Computed values

Sr2CuO2I (R-3m, #166), -1.6% biaxial strain in the (0001) plane by GW (G0W0@r2SCAN) → theoretical band-gap energy 3.82 eV
BaGe3S4 (Cmmm, #65) by DFT-HSE06 → theoretical band-gap energy 0.82 eV
Fe6BP2 (P-62m), no spin by DFT-PBEsol → theoretical band-gap energy 0.00 eV
In3AlN2As2 (Pmm2) by DFT-r2SCAN → theoretical band-gap energy 0.00 eV
Pt8Al (I4/mmm, #139), -1% uniaxial strain along [001] by DFT (LDA) → theoretical band-gap energy 0.00 eV
Hf3TaCu4 (P4/mmm, #123) by HLE17 → theoretical band-gap energy 0.00 eV
Mg2AgGaSeS3 (Cm) by MN12-SX → theoretical band-gap energy 3.06 eV
Nb8Ti (I4/mmm, #139) by DFT-PBEsol → theoretical band-gap energy 0.00 eV
LiAg3C4N4S4 (P1, #1) by sX-LDA → theoretical band-gap energy 3.83 eV
Mn2CoAl3 (P4/mmm, #123), +1.5% biaxial strain in the (001) plane by DFT-PBEsol → theoretical band-gap energy 0.00 eV
AlGaS2Te (Pmm2, #25), +3% shear strain between [100] and [001] by DFT-HSE06 → theoretical band-gap energy 3.19 eV
C7H10O5 (P21, #4) by HSE06+D3(BJ) → theoretical band-gap energy 6.33 eV
C18H8N4Te2 (C2/m, #12) by HSE06+D3(BJ) → theoretical band-gap energy 0.00 eV
cobalt digermanide (Cmce, #64), +3% biaxial strain in the (100) plane by DFT-r2SCAN → theoretical band-gap energy 0.00 eV; vs measured: unstrained CoGe2 (phase not stated): band gap 0 eV (metallic, no gap)
FeCoPt5 (R3m, #160), +1.5% uniaxial strain along [0001], other dimensions held by optPBE-vdW → theoretical band-gap energy 0.00 eV
indium selenoiodide (P3m1, #156) by HSE06+D3 → theoretical band-gap energy 2.31 eV
CsGeBiCl6 (P312, #149), on the lattice of CsGeBiBr6 by DFT-HSE06 → theoretical band-gap energy 3.86 eV
C14H8Se2 (P21/c, #14) by evGW@r2SCAN → theoretical band-gap energy 4.59 eV
ThPb (P4/mmm, #123) by DFT-HSE06 → theoretical band-gap energy 0.00 eV
CrMnPd6 (P4/mmm, #123) by TPSS → theoretical band-gap energy 0.00 eV
YTeF (P63/mmc, #194), +1.2% uniaxial strain along [11-20] by DFT-r2SCAN → theoretical band-gap energy 0.84 eV
Fe3Co4Ga2 (P-3m1) by DFT-HSE06 → theoretical band-gap energy 0.00 eV
HfTa3SiC2 (Cmcm, #63), on the lattice of HfZr3SiC2 by DFT-HSE06 → theoretical band-gap energy 0.00 eV
NbRh2Co (P4/mmm, #123) by DFT-HSE06 → theoretical band-gap energy 0.00 eV